Q: What does DFT-r2SCAN give for the (0001) surface of Te [P3121] (6.0 Å film)?
A: The mean distance to the nearest neighbour is 3.104 Å, the distance between the film's outermost nuclei is 3.259 Å and the shortest distance between two atoms is 3.104 Å.

Task: estimate the DFT-PBEsol result for a (110)-oriented slab of MgIn (film thickness ~9 Å, {100}-oriented with respect to the parent cubic axes, Cd in place of the outermost In).
Answer: work function 4.0 eV

Task: estimate the HSE06@PBE result for the (112̄0) facet of CuPt-ordered In₀.₅Al₀.₅P (10.1 Å slab).
Answer: ionization potential 5.9 eV

Q: What does DFT-PBEsol give for a 2D form of Sc₂Sb₂Se₄TeS (remark: doubtful)?
A: The electron affinity is 3.9 eV.

Task: estimate the DFT-PBEsol result for AuMn [Pm3̄m, cubic].
Answer: density of states within about 0.4 eV of the Fermi level 0.579 states/eV per atom and largest spin moment on one atom 3.778 μB
When AuMn (phase not stated) is measured, the ordered moment is 4.6 μB (for Mn, neutron diffraction).

Task: estimate the rVV10 result for substitutional tellurium on the sulfur site (Te_S) (site 3 of 4) in NbMoS₄ [Cm, monoclinic] (1 of 24 replaced).
Answer: substitution energy 1.2 eV

Task: estimate the DFT-r2SCAN result for Zr2SnGeO8 [I-42m].
Answer: formation energy -2.7 eV per atom

Task: estimate the DFT-PBEsol result for a (100)-oriented slab of ordered Sn₀.₅Si₀.₅O₂ (roughly 9 angstroms thick, using the ordered phase's crystallographic axes, outermost oxygen atoms replaced by selenium).
Answer: ionization potential 5.2 eV